Calculated properties

Compound  Space group  Case  Theory  Remark  Result
Sn solute at the Ru(0001)∥BLG coincidence-lattice interface  -  a single solute atom per 0.82 nm², 13:16 in-plane cell ratio, misoriented by 13.9°, graphene strained -1%/-1%  rev-vdW-DF2  the same calculation in r2SCAN missed its lab check; an idealized interface, with no sites tried inside the graphene  change in work of separation per solute atom (Rice-Wang model, solute left on the graphene surface, negative for embrittlement) 3.54 eV
Cl–Si(100)(2×1) with one Si–Cl bond per dimer atom  -  Cl atom (in Cl2S, which has no bond to the surface; bonded to S; one of 2 alike) of reacted SOCl2 (split into Cl2S (with no bond to the surface) and O (on Si)), adsorbed at an areal density of 0.85/nm²  r²SCAN ΔSCF on r²SCAN+rVV10 geometries  its lab check passed, but had no case like this; other products may be lower; less sure, as electrons probably drifted into a level that the hole pulls down  Cl 2p3/2 core-level binding energy (CLBE, from the surface's pre-adsorption vacuum level, aligned to one measured peak) 205.37 eV
tetragonal (P42/nmc) Hf0.5Zr0.5O2 with N on 3.12% of the anion sites and compensating vacancies on 1.56% of the O sites  -  clamped to the polar phase's (111) plane at +2% biaxial strain, in its own lowest orientation, one quasi-random Hf16Zr16O61N2 cell  HSE06 on r²SCAN+rVV10 geometries  not checked against measurements; the tetragonal cell is distorted, and is tetragonal only on average  E_HOMO − E_HOMO(polar Pca2_1 film), anion-aligned 0.01 eV; conduction band edge relative to that of the polar Pca21 film, with levels aligned at the anions 0.58 eV
cubic diamond (C)  -  substitutional magnesium neighboring substitutional nitrogen, charge +1, spin 1, about C3v symmetry, nucleus: C with 4 C at 1.52 to 1.55 Å, 2.32 Å from the atom with the most spin, mean of 6 alike  r²SCAN on HSE06 geometries  -  integrated spin magnetization in the atom's Voronoi volume 0.037 electrons
Pt  Fm-3m  Y on Pt's site at the top of the slip by 1/6[11-2] on (111)  RPBE on r²SCAN geometries  not checked against measurements  segregation energy at the site closest to the fault plane (negative = bound) -0.243 eV
hydroxyl-covered (0001) face of alpha-Al2O3 bearing 15.3 bridged OH groups per square nanometre  -  C atom (in CH3AlClO3; bonded to 3 H and O) of the adsorbed product of the step O-AlMeCl* + O3 → O-AlCl(OOOMe)* (earlier: AlMe2Cl monomer binds at O-H and loses Me as CH4), adsorbed at an areal density of 0.73/nm²  PBEsol ΔSCF on r²SCAN+rVV10 geometries  its lab check passed, but had no case like this; the product may have lower forms  C 1s core-level binding energy (CLBE, from the surface's pre-adsorption vacuum level, aligned to one measured peak) 290.45 eV
non-crystalline In–Ga–Zn oxide with [In]:[Ga]:[Zn] = 4:2:3  -  O atom (bonded to 1 In, 1 Ga and 1 Zn; 2.93 Å from the defect) at an O vacancy with one H 2.7 Å away (charge -1; as H on metal; the missing O was bonded to 1 In, 1 Ga and 1 Zn; the metals nearest to the vacant site are Zn at 1.8 Å, In at 1.8 Å, In at 2.8 Å, In at 2.9 Å and Ga at 3.1 Å)  r2SCAN  such values missed their lab check; a learned potential made the glass; metals trap two of the electrons, and in HSE06 such forms are almost never as stable as charge +1  ¹⁷O quadrupole coupling C_Q (eQV_zz/h) 5.94 MHz; η_Q 0.63
non-crystalline In–Ga–Zn oxide with [In]:[Ga]:[Zn] = 1:2:1  -  O atom (bonded to 1 In, 2 Ga and 1 Zn; to 2 Ga and 1 Zn without the defect; 3.82 Å from the defect) at interstitial H (charge -1; as a hydroxyl; nearest metals In at 2.6 Å, In at 2.6 Å, Ga at 2.7 Å, Ga at 2.8 Å and Ga at 3.0 Å)  r2SCAN  such values missed their lab check; a learned potential made the glass; metals trap two of the electrons, and in HSE06 such forms are almost never as stable as charge +1; includes a lasting rearrangement of the glass  ¹⁷O quadrupole coupling C_Q (eQV_zz/h) 2.94 MHz; η_Q 0.64
V on Ni's site in amorphous Ni50Zr50  -  mean over sites  PBEsol on r²SCAN geometries  not checked against measurements; a learned potential made the glass; only 1 site gave a value; sites were chosen for an easy hop of the host's atom  energy gained on bringing a Ni vacancy from far away to a neighbouring site -0.28 eV; hopping barrier to a neighbouring vacant Ni site 0.41 eV
adsorbed HI on Al-terminated Ni2Al3(10-11)  -  -  optB88-vdW//rev-vdW-DF2  the same calculation in rev-vdW-DF2 missed its lab check; some starts fell apart, so it may be short-lived  adsorption energy ΔE_ads (exothermic negative) -0.46 eV
bare Au(111)  -  removal of one surface atom as Au(g), 0.87 nm² cell  RPBE//r²SCAN+rVV10  not checked against measurements; an upper bound  energy of removal at the most favourable site found, using surface ligands where any are needed 3.02 eV
polar orthorhombic (Pca21) HfO2 with V on 12.5% of the cation sites and N on 6.25% of the anion sites  -  stress-free, one quasi-random Hf28V4O60N4 cell  r²SCAN+rVV10  not checked against measurements  bulk modulus (Voigt–Reuss–Hill average) 180 GPa; Hill shear modulus, G_H 87 GPa
non-crystalline In–Ga–Zn oxide with [In]:[Ga]:[Zn] = 3:2:1  -  O atom (bonded to 2 In, 1 Ga and 1 Zn; 3.66 Å from the defect) at an O vacancy with two H 2.1 and 4.1 Å away (charge +2; as one H on metal and a hydroxyl; the missing O was bonded to 1 In and 2 Ga; the metals nearest to the vacant site are Ga at 2.4 Å, In at 2.5 Å, Ga at 2.6 Å, In at 3.2 Å and In at 3.3 Å)  HSE06 on r²SCAN geometries  such values missed their lab check; a learned potential made the glass  ¹⁷O quadrupole coupling C_Q (eQV_zz/h) 3.05 MHz
intermediate in the aqueous cleavage of the Si-O bond of Si(CH2CH2CF3)(CH3)2-OSiH3 (a cluster model of a silylated oxide or low-k film) by water  -  3 further explicit waters, in pure water, associative path; at this point: adduct  B3LYP-D4/C-PCM  -  length of the Si–O bond to the leaving group 1.849 Å
gaseous AlH2  -  name: aluminium dihydride  binary-encounter-Bethe (BEB) theory on G0W0 levels//ωB97X-D3(BJ)  not checked against measurements  electron-impact ionisation rate coefficient for Maxwellian electrons at kT = 2 eV 4.4e-16 m³/s; electron-impact ionisation rate coefficient for Maxwellian electrons at kT = 3 eV 2.5e-15 m³/s; electron-impact ionisation rate coefficient for Maxwellian electrons at kT = 5 eV 1.2e-14 m³/s; electron-impact ionisation rate coefficient for Maxwellian electrons at kT = 10 eV 4.8e-14 m³/s
non-crystalline In–Ga–Zn oxide with [In]:[Ga]:[Zn] = 1:4:1  -  hydroxyl's O at interstitial H (charge +1)  r²SCAN with half a core hole  such values missed their lab check; a learned potential made the glass; some sites include a lasting rearrangement of the glass  avg. O K-edge XAS ΔE_onset (6 sites bonded to 1 In + 1 Ga, ref. same atom without defect) 2.17 eV; avg. O K-edge XAS ΔE_onset (3 sites bonded to 1 In + 2 Ga, ref. same atom without defect) 1.84 eV; O K-edge XANES onset-energy shift relative to the defect-free host at the same atom, averaged over the 4 sites coordinated by 1 In, 1 Ga and 1 Zn 2.10 eV; shift in the centre of gravity of the O K-edge absorption with respect to the same atom in the absence of the defect, mean across 32 sites 1.30 eV; defect-induced shift of the O K-edge XAS centroid for the same atom (lowest of 32 sites) 0.77 eV; shift of the intensity-weighted mean energy of the oxygen K-edge absorption from the same atom's defect-free value, maximum over 32 sites 1.99 eV